DFT results

Q: What does r²SCAN give for Hf3CuAu2Al3 (P-62m)?
A: The average Hf Bader charge is 1.68 e, the average Cu Bader charge is -2.58 e, the average Au Bader charge is -3.01 e and the average Al Bader charge is 1.19 e.

Task: estimate the r²SCAN+rVV10 result for Co2PdTe6 (P-31m).
Answer: shortest Co–Te bond length 2.55 Å and shortest Pd–Te bond length 2.69 Å

Q: What does r²SCAN give for BaRh2Sn2 (P4/nmm)?
A: The absorption cross section per particle volume (C_abs/V) for a small sphere immersed in water, 400 to 700 nm is 28 μm²/μm³ and the absorption cross section per particle volume (C_abs/V) for a small sphere immersed in water, 700 to 1350 nm is 6.4 μm²/μm³.

Q: What does r²SCAN give for Mg2Ag3Ga (P2/m) (remark: metallic, and in good metals electrons carry most of the heat)?
A: The Pugh's ratio B/G is 3.07, the speed of longitudinal sound waves is 3.91 km/s, the shear-wave speed cs is 1.86 km/s, the mean sound velocity vm is 2.10 km/s, the Debye temp. is 240 K and the minimum lattice thermal conductivity κ_min is 0.63 W/(m K).

Q: What does r²SCAN give for Y3ScGe2C (Immm)?
A: The absorptance averaged over the solar spectrum in the opaque limit is 55 %, the T_vis of a 10 nm film is 27 %, the hyperbolic window width is 0.00 eV and the interband ε2 averaged over 800–2500 nm is 18.

Task: estimate the r²SCAN shifted to the HSE06 gap result for Li4OsO5 (I4/m).
Answer: theoretical onset energy in excess of the band gap Eg 0.15 eV, energy at which direct absorption first reaches 10 per micrometre 1.88 eV, absorption coefficient at 589 nm from direct transitions 11 per μm and limiting efficiency of a 0.5-micrometre-thick solar cell based on the direct absorption spectrum 23.4 %

Task: estimate the r²SCAN+rVV10 result for Sr3O2I2 (C2/m).
Answer: volume per atom 27.9 Å^3/atom

Task: estimate the r²SCAN result for Cu3MnS4 (P-43m).
Answer: elastic constant C11 87.9 GPa, elastic constant C12 22.2 GPa and elastic constant C44 19.0 GPa